Task: estimate the BEEF-vdW result for FeCoAl2 in P4/mmm (P4/mmm order with 33% unlike pairs).
Answer: net spin moment 0.12 Bohr magnetons per atom

Task: estimate the r2SCAN result for the Co-Rh compound Co4Rh in I4/m, no. 87 (at p = 8 GPa).
Answer: net spin moment 1.68 Bohr magnetons per atom